[PBE] CdHgSTe in Pmm2: longest S bond length in the first coordination shell = 2.650 Å
[PBEsol] BaSnS₂ in #14, +1% biaxial strain in the (010) plane: calculated E_gap = 1.62 eV; vs expt.: unstrained BaSnS2 (monoclinic, P21/c): band gap 2.4 eV